{"compound": "monoclinic Ga4Al2InP4Sb3", "space_group": "Cm, monoclinic", "method": "vdW-DF-C09", "remark": "doubtful: the gap is so narrow that the bands may be inverted", "harmonic mean of the directional hole effective masses [mₑ]": 0.267}
{"compound": "monoclinic AgAuRb2Se2", "space_group": "C2/m, monoclinic", "method": "WC", "harmonic mean of the directional hole effective masses [mₑ]": 0.401}
{"compound": "trigonal RuHfBr6", "space_group": "P-31m, trigonal", "method": "r2SCAN+D3(BJ)", "remark": "doubtful", "harmonic mean of the directional hole effective masses [mₑ]": 6.972}
{"compound": "tetragonal Ga4LuN5", "space_group": "I4/m, tetragonal", "method": "OFR2", "harmonic mean of the directional hole effective masses [mₑ]": 0.402}
{"compound": "tetragonal Ga2AgAsSe2", "space_group": "I-4m2, tetragonal", "method": "r2SCAN+SOC", "remark": "doubtful: the gap is so narrow that the bands may be inverted", "harmonic mean of the directional hole effective masses [mₑ]": 0.113}
{"compound": "tetragonal IrPO4", "space_group": "I41md, tetragonal", "method": "DFT-PBEsol", "harmonic mean of the directional hole effective masses [mₑ]": 1.838, "highest phonon frequency at q = 0 for the cell used in the calculation [cm⁻¹]": 925.5}
{"compound": "orthorhombic In2YLaS6", "space_group": "Pmn21, orthorhombic", "method": "DFT (r2SCAN)", "harmonic mean of the directional hole effective masses [mₑ]": 0.631, "highest phonon frequency at q = 0 for the cell used in the calculation [cm⁻¹]": 326.8}
{"compound": "MgP2", "space_group": "I4122", "method": "DFT (r2SCAN)", "harmonic mean of the directional hole effective masses [mₑ]": 0.359, "G_VRH [GPa]": 25.13, "Young's modulus (Voigt–Reuss–Hill average) [GPa]": 64.64, "second-order elastic constant C11 [GPa]": 62.16, "second-order elastic constant C12 [GPa]": 45.48}
{"compound": "cubic KNaTe", "space_group": "F-43m, cubic", "method": "AM05", "remark": "doubtful", "harmonic mean of the directional hole effective masses [mₑ]": 1.139}
{"compound": "tetragonal Hf2CaSrN4", "space_group": "P4mm, tetragonal", "method": "r2SCAN+D3(BJ)-ATM", "harmonic mean of the directional hole effective masses [mₑ]": 0.615}
{"compound": "KRb3Sr4Bi3As", "space_group": "I4mm", "method": "DFT (r2SCAN)", "remark": "doubtful", "harmonic mean of the directional hole effective masses [mₑ]": 0.945}
{"compound": "Cs2PtF2Br2", "space_group": "Pmm2", "method": "DFT (r2SCAN)", "remark": "doubtful", "harmonic mean of the directional hole effective masses [mₑ]": 5.658}
{"compound": "CsKSe", "space_group": "P4/nmm", "method": "DFT-PBEsol", "harmonic mean of the directional hole effective masses [mₑ]": 1.482, "G_VRH [GPa]": 6.97, "Young's modulus (Voigt–Reuss–Hill average) [GPa]": 18.25, "second-order elastic constant C11 [GPa]": 26.60, "second-order elastic constant C12 [GPa]": 6.03}
{"compound": "monoclinic Zn2CdRbKSe4", "space_group": "Cm, monoclinic", "method": "DFT-PBEsol", "remark": "doubtful", "harmonic mean of the directional hole effective masses [mₑ]": 0.711}
{"compound": "Sn3PbS8", "space_group": "R-3", "method": "DFT (r2SCAN)", "remark": "doubtful: the gap is so narrow that the bands may be inverted", "harmonic mean of the directional hole effective masses [mₑ]": 0.195}
{"compound": "rhombohedral Zn3PbTe4", "space_group": "R3m, rhombohedral", "method": "r2SCAN+rVV10", "harmonic mean of the directional hole effective masses [mₑ]": 0.419}